| Crystal | Space group | expt. | Theory | Remark | net spin moment [μB per atom] |
|---|---|---|---|---|---|
| Fe8Rh3Al | P4mm | - | DFT-r2SCAN | - | 2.06 |
| Fe3VO6 | R3 | - | r2SCAN+U | - | 0.30 |
| Fe3Cr2Si3O12 | Ia-3d | - | r2SCAN+U | the magnetic order is undecided | 0.90 |
| Sc3Zr5Co4Si8 | Pm | - | DFT-PBEsol | - | 0.00 |
| Mn₂RuPt | Fm3̄m | - | DFT-PBE | - | 0.00 |
| CP₂O₃NF₃ | P1 | - | r2SCAN+D4 | - | 0.00 |
| LiCrP₂Se₆ | C2 | - | r2SCAN+rVV10 | the magnetic order is undecided | 0.30 |
| MnFeCrO₄ | Imma | MnFeCrO4 (spinel, Fd-3m): saturation moment per atom 0.0357 μB | DFT-r2SCAN | - | 0.43 |
| La₂SnTe₃ | P4̄m2 | - | HSEsol | - | 0.00 |
| Sr₃PbH₂ | Cmcm | - | r2SCANh | - | 0.00 |
| Na₂CuAs | Cmcm | - | r2SCANh | - | 0.00 |
| Ca2PdGe3 | P6/mmm | - | DFT-PBE | - | 0.00 |
| Ba2CrF6 | P-1 | - | r2SCAN+U | - | 0.00 |
| MgRh₃B | Pm3̄m | - | DFT-r2SCAN | - | 0.00 |
| magnesium metaphosphate | I4̄2m | - | DFT-r2SCAN | - | 0.00 |
| Ta4MoCN4 | Amm2 | - | r2SCAN+rVV10 | - | 0.00 |
| SrEuTe₂ | R3̄m | - | DFT-r2SCAN | - | 1.75 |
| LiInSe2 | P-3m1 | - | DFT-r2SCAN | - | 0.00 |
| Ca2ZnP2 | Cmc21 | - | LAK | - | 0.00 |
| LaYO₂(C₂O₄) | Cm | - | DFT-HSE06 | - | 0.00 |
| LuAlO3 | R-3c | - | DFT-r2SCAN | - | 0.00 |
| CaCd₂As₂ | P3̄m1 | - | DFT-r2SCAN | - | 0.00 |
| CaCo₂O₄ | I4̄ | - | DFT-PBE | - | 0.18 |
| TlScSe2 | R-3m | - | HSEsol | - | 0.00 |